Computed values

Crystal & Symmetry & Theory & Lowest optical phonon at the zone centre (negative if imaginary) [cm⁻¹] \\
\hline
CaAg2P & Cm & PBEsol & 45.16 \\